Calculations on Eu3Ni7B2 in R-3m, no. 166 with r2SCAN meta-GGA yield a net magnetic moment of 1.74 μB per atom. Calculations on NiGe(OH)6 in P21, no. 4 with r2SCANh (remark: the magnetic order is undecided) yield a largest atomic moment of 1.72 μB, a magnetisation of 0.00 T and a lead of parallel spins over the best other order of 0.0 meV per magnetic atom. With r2SCAN meta-GGA, we obtain for Hf2TiSi2 in P4/mbm, no. 127 a volume of 17.2 Å³ per atom. With DFT (PBEsol), we obtain for a (103)-oriented MoSi2-type TaNi2 surface (non-spin-polarized) a surface energy of 2.96 J/m². Calculations on C in Immm with r2SCAN+rVV10 yield a formation energy of 0.43 eV per atom. Measurements on C (diamond, Fd-3m) find a formation enthalpy of 1.9 kJ/mol. Calculations on BeSi2CN2 in Cmc21, no. 36 (start: r²SCAN) with G0W0 from r2SCAN yield a least direct gap by G0W0 from r2SCAN of 4.59 eV and an excess of the least direct gap over the band gap by G0W0 from r2SCAN of 0.00 eV. With r2SCAN meta-GGA, we obtain for NiIr7 in Fm-3m, no. 225 a volume of 13.9 Å³ per atom. Calculations on Ti5N6 in P-4m2, no. 115 with r2SCAN meta-GGA yield a bulk modulus of 130 GPa. Calculations on Ca9In10Si12O48 in F222, no. 22 with r2SCAN meta-GGA yield a net magnetic moment of 0.00 μB per atom. With r2SCAN meta-GGA, we obtain for Sc2AuIn in P4/mmm, no. 123 a formation energy of -0.69 eV per atom. Calculations on a (001)-oriented GaV5F24 surface in P-1, no. 2 with HSE06, as a correction to r2SCAN+rVV10 yield an ionisation energy by HSE06 of 10.41 eV and an electron affinity by HSE06 at the most stable face of 8.35 eV. With r2SCAN meta-GGA, we obtain for Sc8Zr4Ti8N19 in R-3m, no. 166 a shear modulus of 166 GPa and a Young's modulus of 405 GPa.